Calculated properties

* Hf4CuS8 (I-4m2), neutral Hf vacancy, 26-atom cell: GGA-PBEsol near-Fermi-level density of states (DOS, window half-width ≈ 0.4 eV) 0.349 states/eV per atom
* ordered Mg$_{3}$In$_{0.75}$Ga$_{0.25}$ (P4/mmm): rev-vdW-DF2 (remark: doubtful) near-Fermi-level density of states (DOS, window half-width ≈ 0.4 eV) 0.388 states/eV per atom
* PtRuTa$_{2}$ (I4/mmm), neutral Ta-site vacancy (V$_{\mathrm{Ta}}$), 32-atom supercell: r²SCAN near-Fermi-level density of states (DOS, window half-width ≈ 0.4 eV) 0.681 states/eV per atom
* Fe$_{3}$Ge (Pm$\bar{3}$m), Ag substitutional on Fe (Ag$_{\mathrm{Fe}}$), 1 of 24 replaced: HSE near-Fermi-level density of states (DOS, window half-width ≈ 0.4 eV) 0.324 states/eV per atom, spin polarization around the Fermi energy -36.77 %, total magnetic moment per cell 65.42 μ_B, maximum local spin moment 3.071 μ_B
* AgPdSrBa (F$\bar{4}$3m), neutral Ba-site vacancy (V$_{\mathrm{Ba}}$), 32-atom supercell: GGA-PBEsol near-Fermi-level density of states (DOS, window half-width ≈ 0.4 eV) 0.456 states/eV per atom
* NbTi (I4/mmm): r²SCAN near-Fermi-level density of states (DOS, window half-width ≈ 0.4 eV) 1.589 states/eV per atom
* ordered PtS$_{0.25}$Se$_{1.75}$ (P3m1): r2SCAN+D3(BJ)-ATM near-Fermi-level density of states (DOS, window half-width ≈ 0.4 eV) 0.144 states/eV per atom
* Ni$_{2}$Ge (P6$_{3}$/mmc), As substitutional on Ge (As$_{\mathrm{Ge}}$), 1 of 12 replaced: optB88-vdW near-Fermi-level density of states (DOS, window half-width ≈ 0.4 eV) 0.575 states/eV per atom